DFT results

Compound; Theory; Shortest bond from adsorbate C to surface Al [Å]; Shortest bond from adsorbate O to surface Al [Å]; C-H bond length within the adsorbate [Å]; C-O bond length within the adsorbate [Å]; O-H bond length within the adsorbate [Å]
CHOH/θ-CuAl2(001) (Al-terminated); rev-vdW-DF2; 2.02; 1.97; 1.10; 1.53; 0.98